Calculated properties

crystal; theory; remark; result
HN(CH₃)₂_ads on molybdenum (110); rev-vdW-DF2; -; "change in zero-point energy upon adsorption 0.05 eV; net Bader charge of the adsorbate 0.00 e; work function change upon adsorption at one adsorbate per 1.12 nm² -0.86 eV; top harmonic vibrational frequency of the adsorbed species 3277 cm^-1"
SiCl2I2 adsorbed on Si-terminated tetragonal MoSi2(112); rev-vdW-DF2; an adsorbate has partly split; "change in zero-point energy upon adsorption -0.02 eV; net Bader charge of the adsorbate -0.87 e; work function change upon adsorption at one adsorbate per 1.24 nm² 0.80 eV; top harmonic vibrational frequency of the adsorbed species 448 cm^-1"
SiO adsorbed on Ru(0001); rev-vdW-DF2; -; "change in zero-point energy upon adsorption 0.05 eV; net Bader charge of the adsorbate -0.05 e; work function change upon adsorption at one adsorbate per 1.02 nm² 0.06 eV; top harmonic vibrational frequency of the adsorbed species 861 cm^-1"
cyclo[C(CO)CHCHCHCH] adsorbed on Rh(211); rev-vdW-DF2; -; "change in zero-point energy upon adsorption 0 eV; net Bader charge of the adsorbate -0.53 e; work function change upon adsorption at one adsorbate per 1.07 nm² -0.40 eV; top harmonic vibrational frequency of the adsorbed species 3120 cm^-1"
CO2 adsorbed on Ir(111); rev-vdW-DF2; -; "change in zero-point energy upon adsorption 0.01 eV; net Bader charge of the adsorbate -0.04 e; work function change upon adsorption at one adsorbate per 1.03 nm² -0.08 eV; top harmonic vibrational frequency of the adsorbed species 2326 cm^-1"